Calculated properties

r²SCAN predicts that monoclinic Ga2Ca3N4 (space group No. 15) has an average partial charge on calcium by Bader partitioning of 1.46 e, an average partial charge on gallium by Bader partitioning of 1.44 e and an average partial charge on nitrogen by Bader partitioning of -1.82 e.
r²SCAN gives triclinic W3Ca3N5 (space group No. 2) an average partial charge on calcium by Bader partitioning of 1.44 e, an average partial charge on tungsten by Bader partitioning of 1.29 e and an average partial charge on nitrogen by Bader partitioning of -1.64 e.
r²SCAN gives tetragonal AlMgAg2S4 (space group No. 82) an average partial charge on silver by Bader partitioning of 0.49 e, an average partial charge on magnesium by Bader partitioning of 1.67 e, an average partial charge on aluminum by Bader partitioning of 2.35 e and an average partial charge on sulfur by Bader partitioning of -1.25 e.
r²SCAN gives VMn2Fe5 (space group I4/mmm) an average partial charge on vanadium by Bader partitioning of 0.84 e, an average partial charge on manganese by Bader partitioning of 0.21 e and an average partial charge on iron by Bader partitioning of -0.25 e.
r²SCAN gives Y4PdTe (space group Pnma) an average partial charge on yttrium by Bader partitioning of 1.14 e, an average partial charge on palladium by Bader partitioning of -2.73 e and an average partial charge on tellurium by Bader partitioning of -1.82 e.
r²SCAN predicts that tetragonal In2CuIr2CoTi2 (space group No. 115) has an average partial charge on titanium by Bader partitioning of 1.48 e, an average partial charge on cobalt by Bader partitioning of -0.21 e, an average partial charge on iridium by Bader partitioning of -1.72 e, an average partial charge on copper by Bader partitioning of -0.23 e and an average partial charge on indium by Bader partitioning of 0.46 e.
r²SCAN gives monoclinic Ga5Co2Hf4 (space group No. 10) an average partial charge on hafnium by Bader partitioning of 1.40 e, an average partial charge on cobalt by Bader partitioning of -1.26 e and an average partial charge on gallium by Bader partitioning of -0.62 e.
r²SCAN predicts that trigonal Pa9O2N14 (space group No. 147) has an average partial charge on protactinium by Bader partitioning of 2.65 e, an average partial charge on oxygen by Bader partitioning of -1.27 e and an average partial charge on nitrogen by Bader partitioning of -1.52 e.
r²SCAN predicts that tetragonal In5AgBa (space group No. 123) has an average partial charge on barium by Bader partitioning of 1.04 e, an average partial charge on silver by Bader partitioning of -0.58 e and an average partial charge on indium by Bader partitioning of -0.09 e.
r²SCAN predicts that Ti6BeSb2 (space group P-62m) has an average partial charge on titanium by Bader partitioning of 0.88 e, an average partial charge on beryllium by Bader partitioning of -1.64 e and an average partial charge on antimony by Bader partitioning of -1.82 e.
r²SCAN gives tetragonal InPdRh2B (space group No. 123) an average partial charge on rhodium by Bader partitioning of -0.32 e, an average partial charge on palladium by Bader partitioning of -0.26 e, an average partial charge on indium by Bader partitioning of 0.84 e and an average partial charge on boron by Bader partitioning of 0.06 e.
r²SCAN gives tetragonal NiCo5Ti4 (space group No. 123) an average partial charge on titanium by Bader partitioning of 1.33 e, an average partial charge on cobalt by Bader partitioning of -1.01 e and an average partial charge on nickel by Bader partitioning of -0.29 e.
r²SCAN predicts that monoclinic Sn2NiMg2 (space group No. 12) has an average partial charge on magnesium by Bader partitioning of 1.53 e, an average partial charge on nickel by Bader partitioning of -1.36 e and an average partial charge on tin by Bader partitioning of -0.85 e.
r²SCAN+U gives triclinic FeV3Sb2P6O24 (space group No. 1) an average partial charge on iron by Bader partitioning of 2.03 e, an average partial charge on vanadium by Bader partitioning of 2.09 e, an average partial charge on antimony by Bader partitioning of 2.10 e, an average partial charge on phosphorus by Bader partitioning of 3.89 e and an average partial charge on oxygen by Bader partitioning of -1.50 e.
r²SCAN predicts that Hf2ZrFe4Si4 (space group Immm) has an average partial charge on hafnium by Bader partitioning of 1.56 e, an average partial charge on zirconium by Bader partitioning of 1.60 e, an average partial charge on iron by Bader partitioning of -0.21 e and an average partial charge on silicon by Bader partitioning of -0.97 e.
r²SCAN predicts that tetragonal Ga4Au3IrSr2 (space group No. 115) has an average partial charge on strontium by Bader partitioning of 1.43 e, an average partial charge on iridium by Bader partitioning of -0.96 e, an average partial charge on gold by Bader partitioning of -1.11 e and an average partial charge on gallium by Bader partitioning of 0.35 e.
r²SCAN+U predicts that BaLa2CuO5 (space group I4cm) has an average partial charge on barium by Bader partitioning of 1.56 e, an average partial charge on lanthanum by Bader partitioning of 2.07 e, an average partial charge on copper by Bader partitioning of 1.04 e and an average partial charge on oxygen by Bader partitioning of -1.35 e.
r²SCAN+rVV10 gives TlAgZrCl6 (space group P-31c) an average partial charge on thallium by Bader partitioning of 0.80 e, an average partial charge on silver by Bader partitioning of 0.65 e, an average partial charge on zirconium by Bader partitioning of 2.46 e and an average partial charge on chlorine by Bader partitioning of -0.65 e.
r²SCAN predicts that monoclinic Ni3Cr4Zr2C3 (space group No. 15) has an average partial charge on zirconium by Bader partitioning of 1.77 e, an average partial charge on chromium by Bader partitioning of 0.95 e, an average partial charge on nickel by Bader partitioning of -0.78 e and an average partial charge on carbon by Bader partitioning of -1.67 e.
r²SCAN gives tetragonal Co3Ti2Zr (space group No. 123) an average partial charge on zirconium by Bader partitioning of 1.27 e, an average partial charge on titanium by Bader partitioning of 1.32 e and an average partial charge on cobalt by Bader partitioning of -1.30 e.
r²SCAN predicts that tetragonal NiTa4Ge (space group No. 97) has an average partial charge on tantalum by Bader partitioning of 0.67 e, an average partial charge on nickel by Bader partitioning of -1.32 e and an average partial charge on germanium by Bader partitioning of -1.35 e.
r²SCAN+rVV10 predicts that orthorhombic PbBrCl (space group No. 62) has an average partial charge on lead by Bader partitioning of 1.31 e, an average partial charge on bromine by Bader partitioning of -0.63 e and an average partial charge on chlorine by Bader partitioning of -0.68 e.
r²SCAN predicts that Hf4Ti2C3S3 (space group C2/c) has an average partial charge on hafnium by Bader partitioning of 1.89 e, an average partial charge on titanium by Bader partitioning of 1.61 e, an average partial charge on carbon by Bader partitioning of -2.21 e and an average partial charge on sulfur by Bader partitioning of -1.39 e.
r²SCAN gives orthorhombic Ga5U3 (space group No. 63) an average partial charge on uranium by Bader partitioning of 1.19 e and an average partial charge on gallium by Bader partitioning of -0.72 e.